Computed values

formula	system	functional	remark	result
adsorbate-free (010) face of NiSi (Miller indices referred to the Pnma cell with b shortest)	reaction HfCp(NMe2)3 → Hf(C5H5)(NMe2)2* + NMe2* (with further changes of bonds; HfCp(NMe2)3 = (cyclopentadienyl)tris(dimethylamido)hafnium), 1.13 nm² cell, gas at 10 Pa	transition-state theory on optB88-vdW//r2SCAN+rVV10	r2SCAN+rVV10 missed its lab check on sticking probabilities; crowded by its periodic images; the slab has a lower form	common logarithm of the forward reaction rate coefficient (per second, from the adsorbed state) at 250 °C 9.7
amorphous SiO2 with 4.1 OH per nm²	(tert-butylimido)tris(dimethylamido)tantalum adsorbed on a full inhibitor layer of (dimethylamino)trimethylsilane (bound by SiMe3(NMe2) + H* → SiC3H9* + C2H7N; 2.8 per nm²), 1.45 nm² cell	transition-state theory on ωB97M-V//r2SCAN+rVV10	not checked against measurements; one patch of a glass that a learned potential made; the slab has a lower form; with estimated vibrations	log10 of the molecular desorption rate constant in s⁻¹ at 150 °C 11.7
bare W(110)	Hf(NO3)4 adsorbed on a full inhibitor layer of aniline (bound by aniline → C6H6N* + ½ H2; 2.7 per nm²), 1.48 nm² cell, gas at 10 Pa	transition-state theory on rev-vdW-DF2//r2SCAN+rVV10	not checked against measurements; the adsorbed precursor is ionized, so this holds only at about one per cell; with estimated vibrations	log10(θ) at adsorption-desorption equilibrium for the intact molecule, 250 °C, reactions ignored -3.9
a-InGaZnO4 slab with 6.9 surface OH per nm²	reaction O-H* + Ru(dmbd)(CO)3 → O-Ru(CO)3(dmbd·H)* (Ru(dmbd)(CO)3 = tricarbonyl(2,3-dimethylbutadiene)ruthenium), 1.16 nm² cell, gas at 10 Pa	transition-state theory on r2SCAN+rVV10	this method missed its lab check on sticking probabilities; a lower path may exist; one patch of a glass that a learned potential made; the slab has a lower form; with estimated vibrations	log10 of the pre-exponential factor for the reaction from the adsorbed state in s⁻¹ at 250 °C 11.7; common logarithm of the forward reaction rate coefficient (per second, from the adsorbed state) at 250 °C -4.2
GaN(0001) with a mixed 3:1 OH:H2O termination, one group on every top Ga atom	inhibitor layer of aniline (bound by aniline + OH* → C6H6N* + H2O), 1.05 nm² cell	optB88-vdW//r2SCAN+rVV10	r2SCAN+rVV10 missed its lab check on layers' densities and losses; sensitive to the site; some protons have moved; the slab has a lower form; this layer may not form	saturation uptake per unit area, until sites run out or further molecules gain over 0.5 eV less than the first 2.9 molecules per nm²
clean Co(0001) surface	reaction Ru(PhEt)(Et-chd) → Ru(Et-chd)* + PhEt* (Ru(PhEt)(Et-chd) = (1-ethyl-1,4-cyclohexadiene)(ethylbenzene)ruthenium), 1.47 nm² cell	r2SCAN+rVV10	not checked against measurements	ΔE, separated reactants → adsorbed products -3.01 eV
amorphous Si3N4 film surface with NH2 and NH site densities of 4.3 and 4.3 nm⁻², respectively	bis(cyclopentadienyl)dihydridomolybdenum adsorbed on a full inhibitor layer of acetic acid (bound by AcOH + NH2* → C2H3O2* + NH3; 4.3 per nm²), 1.16 nm² cell	transition-state theory on rev-vdW-DF2//r2SCAN+rVV10	not checked against measurements; one patch of a glass that a learned potential made; the slab has a lower form; with estimated vibrations	k_B T² d ln k_des/dT for molecular desorption at 250 °C 0.64 eV; log10 of the molecular desorption rate constant in s⁻¹ at 150 °C 9.4; log10 of the molecular desorption rate constant in s⁻¹ at 250 °C 10.9; log10 of the molecular desorption rate constant in s⁻¹ at 350 °C 11.9
uncovered cubic TaN(100) in a distorted form	(2,4-dimethylpentadienyl)(ethylcyclopentadienyl)ruthenium adsorbed, 1.54 nm² cell	r2SCAN+rVV10	not checked against measurements; crowded by its periodic images; its electronic state is in doubt; the adsorbed molecule has a nearly broken bond; the ideal slab's distortion is peculiar to this cell	energy of molecular adsorption, with negative values meaning bound -3.39 eV
clean Cu(111) surface	reaction Ru(PhEt)(Et-chd) → Ru(PhEt)* + Et-chd* (Ru(PhEt)(Et-chd) = (1-ethyl-1,4-cyclohexadiene)(ethylbenzene)ruthenium) at a full inhibitor layer of acetylacetone (enol) (bound by Hacac → C5H7O2* + ½ H2; 2.7 per nm²), less one molecule per cell,, 1.48 nm² cell, gas at 10 Pa	transition-state theory on r2SCAN+rVV10	not checked against measurements; from a constrained structure, not a true saddle; the inhibitors move aside, over an unknown barrier; the top may be a constrained point on the way into the layer; with estimated vibrations	log10 of the pre-exponential factor for the reaction from the adsorbed state in s⁻¹ at 250 °C 15.9; common logarithm of the forward reaction rate coefficient (per second, from the adsorbed state) at 250 °C 2.6
bare TiN(100)	reaction [C6H6N]* + Mo(MeCp)(CO)2(NO) → [C6H6N]Mo(MeCp)(CO)(NO)* + CO (Mo(MeCp)(CO)2(NO) = dicarbonyl(methylcyclopentadienyl)(nitrosyl)molybdenum) at a full inhibitor layer of aniline (bound by aniline → C6H6N* + ½ H2; 4.5 per nm²), less one molecule per cell,, 1.78 nm² cell, gas at 10 Pa	transition-state theory on rev-vdW-DF2//r2SCAN+rVV10	not checked against measurements; from a constrained structure, not a true saddle; its electronic state is in doubt; with estimated vibrations	common logarithm of the forward reaction rate coefficient (per second, from the adsorbed state) at 250 °C -6.4
clean Mo(110) surface	reaction Ta(NtBu)(NMe2)3 → Ta(NtBu)(NMe2)2* + NMe2* (Ta(NtBu)(NMe2)3 = (tert-butylimido)tris(dimethylamido)tantalum) at a full inhibitor layer of butanethiol (bound by BuSH → C4H9S* + ½ H2; 5.9 per nm²), 1.54 nm² cell, gas at 10 Pa	transition-state theory on rev-vdW-DF2//r2SCAN+rVV10	not checked against measurements; from a constrained structure, not a true saddle; the final products' energy is unknown; with estimated vibrations	log10 of net reaction events per site per second at 150 °C, disregarding competing reactions -99.2; log10 of net reaction events per site per second at 250 °C, disregarding competing reactions -81.4; log10 of net reaction events per site per second at 350 °C, disregarding competing reactions -69.3
H-passivated Ge(100)-2×1 with each dimer atom bonded to one H	MoOCl4 adsorbed, 1.28 nm² cell	transition-state theory on r2SCAN+rVV10	not checked against measurements; an electron probably moves on adsorption	k_B T² d ln k_des/dT for molecular desorption at 250 °C 0.87 eV; log10 of the attempt frequency for molecular desorption in s⁻¹ at 250 °C 16.2; log10 of the molecular desorption rate constant in s⁻¹ at 150 °C 5.9; log10 of the molecular desorption rate constant in s⁻¹ at 250 °C 7.9; log10 of the molecular desorption rate constant in s⁻¹ at 350 °C 9.2; log10 of the molecular desorption rate constant in s⁻¹ at 450 °C 10.1
clean Ru(0001) surface	reaction [C12H28NSi]* + HfCl4 → Cl* + [C12H28NSi]HfCl3* at a full inhibitor layer of (dimethylamino)dimethyl(octyl)silane (bound by SiMe2(nOct)(NMe2) → SiC12H28N* + ½ H2; 1.9 per nm²), less one molecule per cell,, 1.57 nm² cell, gas at 10 Pa	transition-state theory on optB88-vdW//r2SCAN+rVV10	not checked against measurements; from a constrained structure, not a true saddle; the product can fall back, so it assumes a further step that takes 1 s; the reference layer relaxed to a lower form; with estimated vibrations	log10 of net reaction events per site per second at 150 °C, disregarding competing reactions -9.7; log10 of net reaction events per site per second at 250 °C, disregarding competing reactions -10.3; log10 of net reaction events per site per second at 350 °C, disregarding competing reactions -10.8
Si0.5Ge0.5(100), with OH on each dimer's Si and H on its Ge, on alternate sides of the row	tetrakis(dimethylamido)hafnium adsorbed on a full inhibitor layer of (dimethylamino)trimethylsilane (bound by SiMe3(NMe2) + H* → SiC3H9* + C2H7N; 3.3 per nm²), less one molecule per cell,, 1.22 nm² cell	transition-state theory on r2SCAN+rVV10	not checked against measurements; one random arrangement of the alloy; with estimated vibrations	k_B T² d ln k_des/dT for molecular desorption at 250 °C 0.68 eV; log10 of the attempt frequency for molecular desorption in s⁻¹ at 250 °C 19.1; log10 of the molecular desorption rate constant in s⁻¹ at 150 °C 11.0; log10 of the molecular desorption rate constant in s⁻¹ at 250 °C 12.6
a-TiO2 slab with 4.1 surface OH per nm²	reaction O-H* + Ru(EtCp)(NC4H4) → O-Ru(EtCp)* + pyrrole (Ru(EtCp)(NC4H4) = (ethylcyclopentadienyl)(pyrrolyl)ruthenium), 1.46 nm² cell, gas at 10 Pa	transition-state theory on HSE06-D3(BJ)//r2SCAN+rVV10	not checked against measurements; one patch of a glass that a learned potential made	250 °C desorption rate constant of the gaseous product, as log10(k/s⁻¹) 9.5
bare Pt(111)	reaction [C2H3O2]* + HfCl4 → Cl* + [C2H3O2]HfCl3* at a full inhibitor layer of acetic acid (bound by AcOH → C2H3O2* + ½ H2; 7.2 per nm²), 1.67 nm² cell, gas at 10 Pa	transition-state theory on rev-vdW-DF2//r2SCAN+rVV10	not checked against measurements; an inhibitor lifts off the surface, over an unknown barrier; an unconfirmed saddle; includes a rearrangement of the surface; with estimated vibrations	log10 of the backward rate constant (s⁻¹) at 250 °C 2.3; log10 of the forward rate per site in s⁻¹ at 250 °C, ignoring the reverse reaction 3.1
hydroxylated monoclinic ZrO2 (-111) surface with a bridging OH density of 4.5 nm⁻²	tricarbonyl(trimethylenemethane)ruthenium adsorbed on a full inhibitor layer of ethanol (bound by EtOH + OH* → C2H5O* + H2O; 4.5 per nm²), 1.33 nm² cell, gas at 10 Pa	transition-state theory on ωB97M-V//r2SCAN+rVV10	not checked against measurements; with estimated vibrations	log10(θ) at adsorption-desorption equilibrium for the intact molecule, 250 °C, reactions ignored -8.2
Si(100)-(2×1), with one H on each dimer atom, carrying the product of Si-H* + Ru(tmm)(CO)3 → Si-Ru(CO)3(tmm·H)*	reaction Ru(CO)3(tmm·H)* + H2 → RuH(CO)3* + tmm·H2, 1.18 nm² cell	r2SCAN+rVV10	not checked against measurements; the precursor's own reaction is doubtful	activation barrier relative to the adsorbed state 1.26 eV; transition-state energy relative to the separated reactants 1.22 eV; ΔE, separated reactants → adsorbed products -0.48 eV; overall energy change of reaction from isolated reactants to isolated products 0.73 eV; byproduct desorption energy, E_des 1.21 eV
AlN(0001), with NH2 on three in four of the top Al atoms and NH3 on the rest, carrying the product of RuCpEt(CO)2 → Ru(C5H5)Et(CO)* + CO	reaction Ru(C5H5)Et(CO)* + H2 → RuH(C5H5)(CO)* + C2H6, 1.00 nm² cell	ωB97M-V//r2SCAN+rVV10	not checked against measurements; other bonds change too; the gaseous product is hardly bound there; the polar slab has an unscreened field; the precursor's own reaction is doubtful	ΔE, separated reactants → adsorbed products -0.69 eV
a-Al2O3 slab with 7.2 surface OH per nm²	reaction C11H19O2* + H2 → Hthd + H* at a full inhibitor layer of 2,2,6,6-tetramethyl-3,5-heptanedione (enol) (bound by Hthd + OH* → C11H19O2* + H2O; 1.8 per nm²), 1.11 nm² cell, gas at 10 Pa	transition-state theory on optB88-vdW//r2SCAN+rVV10	r2SCAN+rVV10 missed its lab check on layers' densities and losses; a higher saddle may lie on the way; crowded by its periodic images; one patch of a glass that a learned potential made; the slab has a lower form	Arrhenius activation energy for reaction from the adsorbed state (250 °C) 1.99 eV; common logarithm of the forward reaction rate coefficient (per second, from the adsorbed state) at 250 °C -8.2; log10 of the reaction probability at 250 °C -24.1
a-HfO2 slab with 6.7 surface OH per nm²	reaction Hf(NMe2)4 → HfC8H24N4(H)* (in which the surface's O-H bond parts, with what it took from the surface in brackets; Hf(NMe2)4 = tetrakis(dimethylamido)hafnium) at a full inhibitor layer of (3-aminopropyl)triethoxysilane (bound by APTES + H* → SiC7H18NO2* + C2H6O; 1.7 per nm²), less one molecule per cell,, 1.19 nm² cell	HSE06-D3(BJ)//r2SCAN+rVV10	not checked against measurements; one patch of a glass that a learned potential made; the reference layer relaxed to a lower form	ΔE, separated reactants → adsorbed products -2.33 eV
amorphous Si2N2O with 1.7 NH2, 3.4 OH and 3.4 NH per nm²	reaction Ru(dmbd)(CO)3 → Ru(dmbd)(CO)2* + CO (Ru(dmbd)(CO)3 = tricarbonyl(2,3-dimethylbutadiene)ruthenium), 1.18 nm² cell	optB88-vdW//r2SCAN+rVV10	r2SCAN+rVV10 missed its lab check on barriers; its edge-sharing tetrahedra may be unusually reactive; one patch of a glass that a learned potential made; the slab has a lower form	activation barrier relative to the adsorbed state 1.65 eV; transition-state energy relative to the separated reactants 0.66 eV
bare C54-TiSi2(001) slab	reaction C2H5O* + H2O → EtOH + OH* at a full inhibitor layer of ethanol (bound by EtOH → C2H5O* + H*; 5.1 per nm²), 1.57 nm² cell, gas at 10 Pa	transition-state theory on optB88-vdW//r2SCAN+rVV10	r2SCAN+rVV10 missed its lab check on layers' densities and losses; other bonds change too; the reference surface relaxed to a lower form; the slab has a lower form; the surface rearranged as it relaxed	E_A (Arrhenius) for volatile product desorption at 250 °C 0.96 eV; 250 °C desorption rate constant of the gaseous product, as log10(k/s⁻¹) 8.1
Cu2O(100) with 5.6 bridging OH per nm² (a model of copper's native oxide), carrying the product of Ru(C6H6)(chd) → C12H13Ru* + H* (by C-H scission, and then H2O leaves to the gas, taking the surface's OH with it)	H2 adsorbed, 1.43 nm² cell, gas at 10 Pa	transition-state theory on optB88-vdW//r2SCAN+rVV10	not checked against measurements; the precursor's own reaction is doubtful	log10(θ) at adsorption-desorption equilibrium for the intact molecule, 250 °C, reactions ignored -7.7
model Ru native oxide: disordered RuO2 overlayer on Ru(0001), 3.8 OH per nm²	reaction C4H9S* + H2O → BuSH + OH* at a full inhibitor layer of butanethiol (bound by BuSH + OH* → C4H9S* + H2O; 3.8 per nm²), 1.57 nm² cell	r2SCAN+rVV10	this method missed its lab check on layers' densities and losses; a higher saddle may lie on the way; a structure isn't fully relaxed; its electronic state is in doubt; one patch of a glass that a learned potential made	activation barrier relative to the adsorbed state 1.97 eV
4H-SiC(0001) with each outermost Si atom capped by a single OH	reaction O-H* + Ru(dmbd)(CO)3 → O-Ru(CO)3(dmbd·H)* (Ru(dmbd)(CO)3 = tricarbonyl(2,3-dimethylbutadiene)ruthenium), 0.98 nm² cell, gas at 10 Pa	transition-state theory on optB88-vdW//r2SCAN+rVV10	r2SCAN+rVV10 missed its lab check on sticking probabilities; on the hexagonally stacked one of this polytype's two terraces; with estimated vibrations	common logarithm of the forward reaction rate coefficient (per second, from the adsorbed state) at 250 °C -8.6
amorphous MoO3 with 4.1 OH per nm² (a model of molybdenum's native oxide), carrying the product of O-H* + Ru(acac)3 → O-Ru(acac)2* + Hacac	reaction Ru(acac)2* + H2 → RuH(acac)* + Hacac, 1.46 nm² cell, gas at 10 Pa	transition-state theory on HSE06-D3(BJ)//r2SCAN+rVV10	not checked against measurements; one patch of a glass that a learned potential made; the precursor's own reaction is doubtful	Arrhenius activation energy for reaction from the adsorbed state (250 °C) 1.50 eV; common logarithm of the forward reaction rate coefficient (per second, from the adsorbed state) at 250 °C -4.4; log10 of the backward rate constant (s⁻¹) at 250 °C -0.2; E_A (Arrhenius) for volatile product desorption at 250 °C 1.77 eV; 250 °C desorption rate constant of the gaseous product, as log10(k/s⁻¹) 1.6; log10 of the reaction probability at 250 °C -16.7